{"formula": "Zr2NiSn intermetallic", "sg": "P21/m, #11", "xc": "hybrid DFT (HSE06)", "V/N [Å³ per atom]": 19.9}
{"formula": "LaPdGe2Si", "sg": "I4mm", "xc": "DFT (r2SCAN)", "V/N [Å³ per atom]": 19.6}
{"formula": "Na4AgF4Br", "sg": "Cm, #8", "xc": "hybrid DFT (HSE06)", "enthalpy of formation [eV per atom]": -2.19}
{"formula": "CoC2N2S2", "sg": "C2/m, #12", "experiment": "formation enthalpy 101 kJ/mol, or 0.15 eV/atom (298 K)", "xc": "hybrid DFT (HSE06)", "remark": "doubtful: it includes the strain energy of another functional's geometry", "enthalpy of formation [eV per atom]": 0.03}
{"formula": "rocksalt ZnSe", "case": "ε_biax = +3% in the (001) plane", "experiment": "unstrained ZnSe (F-43m): band gap 2.67 eV (300 K, direct)", "xc": "DFT (LDA)", "theoretical Eg [eV]": 0.00}
{"formula": "Cs2CaH2F2", "sg": "I4/mmm", "case": "at 2 GPa", "xc": "optB88-vdW", "V/N [Å³ per atom]": 21.0}
{"formula": "cubic ZnO2", "case": "ε_biax = +1% in the (110) plane", "xc": "DFT (r2SCAN)", "wavenumber of the lowest-lying optical phonon at the Brillouin zone centre (negative if imaginary) [cm^-1]": 129.6, "average high-frequency dielectric constant": 3.797, "n_avg (long-wavelength limit, mean over directions)": 1.949}
{"formula": "ZrAgAl intermetallic", "sg": "I4mm, #107", "xc": "MACE-MPA-0 (machine-learned potential)", "remark": "without LO-TO splitting", "highest-frequency Γ mode without LO–TO splitting [cm^-1]": 253}